| formula | symmetry | theory | result |
|---|---|---|---|
| Sc2Rh5SnGe2 | P4/mbm, tetragonal | r²SCAN | ε2^inter(3 eV) 16; ε2^inter(5 eV) 8.2 |
| La3Ni2Cu2Ge2Si2 | Immm, orthorhombic | r²SCAN | ε2^inter(0.5 eV) 66; ε2^inter(0.75 eV) 31; ε2^inter(1 eV) 23; ε2^inter(1.25 eV) 23; ε2^inter(1.5 eV) 17; ε2^inter(2 eV) 13 |
| V4AuZnC2 | P-6m2, hexagonal | r²SCAN | ε2^inter(3 eV) 14; ε2^inter(5 eV) 9.3 |
| Ni6AlSi | P4/mmm, tetragonal | r²SCAN | ε2^inter(0.5 eV) 51; ε2^inter(0.75 eV) 43; ε2^inter(1 eV) 47; ε2^inter(1.25 eV) 38; ε2^inter(1.5 eV) 31; ε2^inter(2 eV) 19 |
| Mg14GaAl | Amm2, orthorhombic | r²SCAN | ε2^inter(0.5 eV) 187; ε2^inter(0.75 eV) 131; ε2^inter(1 eV) 76; ε2^inter(1.25 eV) 45; ε2^inter(1.5 eV) 27; ε2^inter(2 eV) 11 |
| La6N5F | C2/m, monoclinic | r²SCAN | ε2^inter(3 eV) 2.9; ε2^inter(5 eV) 6.7 |
| La4MgZn2 | R-3m | r²SCAN | ε2^inter(3 eV) 8.5; ε2^inter(5 eV) 4.5 |
| Ir3Zn4 | P6_3/m, hexagonal | r²SCAN | ε2^inter(0.5 eV) 80; ε2^inter(0.75 eV) 51; ε2^inter(1 eV) 36; ε2^inter(1.25 eV) 34; ε2^inter(1.5 eV) 29; ε2^inter(2 eV) 29 |
| SrCoIrB2 | I-4m2, tetragonal | r²SCAN | ε2^inter(0.5 eV) 56; ε2^inter(0.75 eV) 25; ε2^inter(1 eV) 21; ε2^inter(1.25 eV) 14; ε2^inter(1.5 eV) 10; ε2^inter(2 eV) 14 |
| CaY5Rh6 | Immm, orthorhombic | r²SCAN | ε2^inter(3 eV) 8.8; ε2^inter(5 eV) 9.5 |
| Ta5Mo4Co | P4/mmm, tetragonal | r²SCAN | ε2^inter(3 eV) 19; ε2^inter(5 eV) 17 |
| VW2B2 | P4/mbm, tetragonal | r²SCAN | ε2^inter(0.5 eV) 98; ε2^inter(0.75 eV) 56; ε2^inter(1 eV) 35; ε2^inter(1.25 eV) 37; ε2^inter(1.5 eV) 30; ε2^inter(2 eV) 25 |
| Sr3Au2Sn7 | P2/m, monoclinic | r²SCAN | ε2^inter(0.5 eV) 82; ε2^inter(0.75 eV) 64; ε2^inter(1 eV) 52; ε2^inter(1.25 eV) 36; ε2^inter(1.5 eV) 26; ε2^inter(2 eV) 18 |
| YNi4B2 | P42/mnm | r²SCAN | ε2^inter(0.5 eV) 72; ε2^inter(0.75 eV) 43; ε2^inter(1 eV) 36; ε2^inter(1.25 eV) 43; ε2^inter(1.5 eV) 37; ε2^inter(2 eV) 20 |
| MgRu2Sn | P4/mmm | r²SCAN | ε2^inter(3 eV) 12; ε2^inter(5 eV) 6.8 |
| Mg3Pd7As4 | C2/m | r²SCAN | ε2^inter(0.5 eV) 57; ε2^inter(0.75 eV) 36; ε2^inter(1 eV) 29; ε2^inter(1.25 eV) 24; ε2^inter(1.5 eV) 21; ε2^inter(2 eV) 17 |
| Y5Bi4As | I4/mmm, tetragonal | r2SCAN+rVV10 | ε2^inter(3 eV) 12; ε2^inter(5 eV) 9.4 |
| SrCuAuGe2 | I-4m2 | r²SCAN | ε2^inter(3 eV) 15; ε2^inter(5 eV) 6.9 |
| YSnSi | Cmcm, orthorhombic | r²SCAN | ε2^inter(3 eV) 15; ε2^inter(5 eV) 9.7 |
| Y3Ni2B2N3 | I4/mmm, tetragonal | r²SCAN | ε2^inter(0.5 eV) 24; ε2^inter(0.75 eV) 15; ε2^inter(1 eV) 10; ε2^inter(1.25 eV) 7.4; ε2^inter(1.5 eV) 5.2; ε2^inter(2 eV) 5.6 |
| TaW | P21/m | r²SCAN | ε2^inter(0.5 eV) 34; ε2^inter(0.75 eV) 25; ε2^inter(1 eV) 23; ε2^inter(1.25 eV) 21; ε2^inter(1.5 eV) 23; ε2^inter(2 eV) 21 |
| ScPd5S | P4/mmm, tetragonal | r²SCAN | ε2^inter(3 eV) 14; ε2^inter(5 eV) 8.2 |
| Mo12NiSi3 | Pmmm, orthorhombic | r²SCAN | ε2^inter(3 eV) 24; ε2^inter(5 eV) 14 |
| CaY5Bi6 | C2/m, monoclinic | r2SCAN+rVV10 | ε2^inter(3 eV) 11; ε2^inter(5 eV) 8.6 |